Computed values

rutile SnO$_2$, under biaxial strain of -1.5% in the (001) plane; PET-OMat-S (machine-learned potential); energy relative to the unstrained cell: 4.747 meV/atom; mean in-plane stress, positive in tension: -4.104 GPa
TiSiO$_4$ (space group C2, no. 5), uniaxial strain ε = +4.5% along [001]; MACE-MPA-0 (machine-learned potential); energy relative to the unstrained cell: 8.887 meV/atom; uniaxial stress, positive in tension: 3.627 GPa
WZn$_4$O$_7$ (space group F$\bar{4}$3m, no. 216), under biaxial strain of -1% in the (111) plane; SevenNet-l3i5 (machine-learned potential); energy relative to the unstrained cell: 1.659 meV/atom; mean in-plane stress, positive in tension: -1.937 GPa
Al$_2$Ga$_2$N$_2$AsP (space group P2, no. 3), +1.5% (001) biaxial strain, out-of-plane dimension fixed; DFT (r2SCAN); energy relative to the unstrained cell: 5.688 meV/atom; mean in-plane stress, positive in tension: 3.761 GPa
ordered Hf$_{0.4}$Zr$_{0.6}$Se$_2$ (space group C2/m, no. 12), [010] axis strained by +1.5%, remaining dimensions unchanged; DFT (PBE); energy relative to the unstrained cell: 2.343 meV/atom; uniaxial stress, positive in tension: 2.286 GPa
Fe$_3$MoSr$_4$O$_{12}$ (space group P4/mmm, no. 123), [100] axis strained by +3%, remaining dimensions unchanged; PET-OMat-S (machine-learned potential); energy relative to the unstrained cell: 8.256 meV/atom; uniaxial stress, positive in tension: 6.826 GPa
SnSSe (space group P-3m1), -2.4% biaxial strain in the (0001) plane; DFT-LDA; energy relative to the unstrained cell: 12.45 meV/atom; mean in-plane stress, positive in tension: -3.648 GPa
MnTaGe$_4$ (space group C2/m, no. 12), uniaxial strain ε = +1.2% along [010]; PET-OMat-S (machine-learned potential); energy relative to the unstrained cell: 0.560 meV/atom; uniaxial stress, positive in tension: 1.102 GPa
trigonal Te (space group P3$_1$21, no. 152), under biaxial strain of -1.5% in the (11$\bar{2}$0) plane; PBE+D3(BJ); energy relative to the unstrained cell: 4.280 meV/atom; mean in-plane stress, positive in tension: -1.474 GPa
1T-HfS2 (space group P-3m1), +2% uniaxial strain along [11-20], other dimensions held; DFT-LDA; energy relative to the unstrained cell: 3.188 meV/atom; uniaxial stress, positive in tension: 2.902 GPa
Sb$_2$S$_3$, 2D form, in-plane strain: +2.25%, biaxial; DFT (PBE); energy relative to the unstrained cell: 4.191 meV/atom; mean in-plane stress, positive in tension: 0.696 N/m
SmCo2Al3 (space group P6/mmm), +1.5% biaxial strain in the (0001) plane, other dimensions held; DFT (PBEsol) (remark: doubtful: the reference from which the result counts may be unsound); energy relative to the unstrained cell: -0.094 meV/atom
zinc-blende CdS (space group F$\bar{4}$3m, no. 216), uniaxial strain ε = +3% along [001]; DFT (r2SCAN); energy relative to the unstrained cell: 1.880 meV/atom; uniaxial stress, positive in tension: 0.875 GPa
rhombohedral Sb, under biaxial strain of -1% in the (0001) plane; DFT (PBEsol); energy relative to the unstrained cell: 1.708 meV/atom; mean in-plane stress, positive in tension: -0.858 GPa
ordered W$_{0.5}$Mo$_{0.5}$Se$_2$, 2D form, in-plane strain: +1%, biaxial; MACE-MPA-0 (machine-learned potential); energy relative to the unstrained cell: 2.990 meV/atom; mean in-plane stress, positive in tension: 1.462 N/m
Cu$_2$AgNi (space group P2, no. 3), under biaxial strain of +4.5% in the (001) plane; SevenNet-0 (machine-learned potential); energy relative to the unstrained cell: 28.67 meV/atom; mean in-plane stress, positive in tension: 6.996 GPa